PET-OMat-S (machine-learned potential) gives Ta2W3Mo4 in P-3m1, trigonal an elastic constant C44 of 122.9 GPa, a Poisson's ratio (Hill average) of 0.309, a longitudinal speed of sound in a polycrystal of 5.259 km/s, a transverse speed of sound in a polycrystal of 2.765 km/s and an elastic Debye temperature of 362.6 K.
PET-MAD-S 1.6 (machine-learned potential) predicts that La6In2Al in P-62m, hexagonal has an elastic constant C44 of 19.47 GPa, a Poisson's ratio (Hill average) of 0.344, a longitudinal speed of sound in a polycrystal of 3.224 km/s, a transverse speed of sound in a polycrystal of 1.573 km/s and an elastic Debye temperature of 164.0 K.
GGA-PBEsol predicts that AgCuSn in F-43m, cubic has an elastic constant C44 of 24.79 GPa, a Poisson's ratio (Hill average) of 0.384, a longitudinal speed of sound in a polycrystal of 3.811 km/s, a transverse speed of sound in a polycrystal of 1.656 km/s and an elastic Debye temperature of 209.8 K.
PET-OMat-S (machine-learned potential) gives Co4Ni3Pd in P-6m2, hexagonal an elastic constant C44 of 67.94 GPa, a highest zone-centre vibration of the computed cell of 294.7 cm⁻¹, an energy of mixing from CoNi and CoPd in the P-6m2 structure of 12.14 meV/atom, a Poisson's ratio (Hill average) of 0.305, a longitudinal speed of sound in a polycrystal of 5.580 km/s and a transverse speed of sound in a polycrystal of 2.956 km/s.
PET-MAD-S 1.6 (machine-learned potential) predicts that Ti2NbZn3 in P4/mmm has an elastic constant C44 of 97.59 GPa and a Poisson's ratio (Hill average) of 0.320.
PET-OMat-S (machine-learned potential) predicts that YPd2Zn4 in P42/mnm, tetragonal has an elastic constant C44 of 18.38 GPa, a Poisson's ratio (Hill average) of 0.387, a longitudinal speed of sound in a polycrystal of 4.010 km/s, a transverse speed of sound in a polycrystal of 1.721 km/s and an elastic Debye temperature of 224.2 K.
PET-MAD-S 1.6 (machine-learned potential) gives Ca2Pd9Sb4 in P-3m1, trigonal an elastic constant C44 of 17.56 GPa and a Poisson's ratio (Hill average) of 0.430.
SevenNet-l3i5 (machine-learned potential) gives Cd2HgS2Te in I-4m2, tetragonal an elastic constant C44 of 18.28 GPa, a Poisson's ratio (Hill average) of 0.365, a longitudinal speed of sound in a polycrystal of 3.272 km/s, a transverse speed of sound in a polycrystal of 1.509 km/s and an elastic Debye temperature of 163.6 K.
MACE-MPA-0 (machine-learned potential) predicts that Y2Pd5Ge2 in P4/mmm, tetragonal has an elastic constant C44 of 44.16 GPa, a highest zone-centre vibration of the computed cell of 222.6 cm⁻¹, a Poisson's ratio (Hill average) of 0.350, a longitudinal speed of sound in a polycrystal of 4.347 km/s, a transverse speed of sound in a polycrystal of 2.089 km/s and an elastic Debye temperature of 266.3 K.
SevenNet-l3i5 (machine-learned potential) predicts that TiV3 in P4/nmm, tetragonal has an elastic constant C44 of 16.01 GPa and a Poisson's ratio (Hill average) of 0.422.
PET-OMAD-S (machine-learned potential) gives VHf2TaC4 in R-3m, rhombohedral an elastic constant C44 of 209.9 GPa, a Poisson's ratio (Hill average) of 0.223, a longitudinal speed of sound in a polycrystal of 6.494 km/s, a transverse speed of sound in a polycrystal of 3.877 km/s and an elastic Debye temperature of 575.1 K.
EAM (force field) predicts that Ti3WNi2 in P4/mmm, tetragonal (remark: doubtful: it relaxed to a cell whose proportions differ from the given one's by over 8%) has an elastic constant C44 of 94.39 GPa, a Poisson's ratio (Hill average) of 0.326, a longitudinal speed of sound in a polycrystal of 5.305 km/s, a transverse speed of sound in a polycrystal of 2.695 km/s and an elastic Debye temperature of 363.6 K.